Calculated properties

WC run on Sn4CuNi [No. 123], Cd(Sn), 1 in every 16 substituted (remark: doubtful: it includes the strain energy of another functional's geometry) finished: substitution energy = -0.10 eV
DFT (r2SCAN) run on AgIn5S4Se4 [P-42m], Zr substituting for In (next to 2 S and 2 Se), 1 in 10 finished: substitution energy = -1.08 eV
hybrid DFT (HSE06) run on ScK3Cl6 [No. 148], Pb(Sc), 1 in every 4 substituted finished: substitution energy = 6.36 eV
hybrid DFT (HSE06) run on Sc2S [No. 186], Se(S), 1 in every 8 substituted finished: substitution energy = 0.76 eV
AM05 run on sodalite-type tetracalcium trialuminate, In(Ca), 1 in every 8 substituted (remark: doubtful: it includes the strain energy of another functional's geometry) finished: substitution energy = 4.74 eV
DFT (r2SCAN) run on Bi2Ba5OSe [No. 123], Sb(Se), 1 in every 4 substituted (remark: doubtful) finished: substitution energy = 2.40 eV
hybrid DFT (HSE06) run on SnGe3Si6 [No. 160], As(Si) (site 6 of 6), 1 in every 42 substituted (remark: doubtful: it includes the strain energy of another functional's geometry) finished: substitution energy = 0.73 eV
optB88-vdW run on NiAs-type aluminum phosphide, Sn(Al), 1 in every 36 substituted (remark: doubtful: it includes the strain energy of another functional's geometry) finished: substitution energy = 1.63 eV
PET-OMat-S (machine-learned potential) run on A15 Nb3Al [Pm-3n], Mg substituting for Nb, 1 in 24 finished: substitution energy = 0.53 eV
DFT (r2SCAN) run on Cd3MgSe4 [No. 215], Bi(Se), 1 in every 16 substituted finished: substitution energy = 3.25 eV
DFT (r2SCAN) run on nickel aluminate [No. 141], vanadium incorporated on the aluminum sublattice, 1 in every 8 substituted (remark: doubtful: the cell isn't fully relaxed) finished: substitution energy = 0.80 eV
r²SCAN+rVV10 run on MoSc2CaO6 [No. 146], H(O) (4-fold site), 1 in every 24 substituted (remark: doubtful: it includes the strain energy of another functional's geometry) finished: substitution energy = 3.83 eV
hybrid DFT (HSE06) run on MoTi4C4N [No. 166], Ru(Mo), 1 in every 4 substituted (remark: doubtful: the cell isn't fully relaxed) finished: substitution energy = 1.39 eV
DFT (PBEsol) run on Ni3CaSi2 [No. 191], Zr(Ca), 1 in every 6 substituted finished: substitution energy = -0.40 eV
DFT (r2SCAN) run on Ag2HgGeS2Se2 [Fmm2], Bi substituting for Se, 1 in 8 finished: substitution energy = 1.38 eV
hybrid DFT (HSE06) run on Co2YP2 [No. 129], Ru(Co) (4-fold site), 1 in every 16 substituted (remark: doubtful: it includes the strain energy of another functional's geometry) finished: substitution energy = -1.30 eV
hybrid DFT (HSE06) run on InNb3 [No. 223], Ti(In), 1 in every 8 substituted finished: substitution energy = -0.50 eV
DFT (r2SCAN) run on CoNi8 [I4/mmm], Pt substituting for Ni (next to 1 Co and 11 Ni), 1 in 24 finished: substitution energy = -0.24 eV
r²SCAN+rVV10 run on hexagonal chromium disilicide, Pd(Si), 1 in every 18 substituted (remark: doubtful: it includes the strain energy of another functional's geometry) finished: substitution energy = 1.61 eV
DFT (PBEsol) run on thortveitite-type Sc2Ge2O7 [C2/m], W substituting for Ge, 1 in 6 (remark: doubtful: two programs disagree under PBEsol) finished: substitution energy = 1.49 eV
r²SCAN+D3(BJ) run on AlGa3TeSe3 [No. 156], Br(Te) (next to 3 Al), 1 in every 6 substituted finished: substitution energy = 0.48 eV
hybrid DFT (HSE06) run on Ni3Pt5Ge7Si [No. 6], As(Ge) (site 7 of 7), 1 in every 21 substituted finished: substitution energy = 0.35 eV
SevenNet-0 (machine-learned potential) run on Ca2Ga2O5 [Ima2], C substituting for O (4-fold site), 1 in 20 finished: substitution energy = 7.51 eV
hybrid DFT (HSE06) run on M'-type yttrium tantalate, Mo(Ta), 1 in every 4 substituted (remark: doubtful: it includes the strain energy of another functional's geometry) finished: substitution energy = 3.86 eV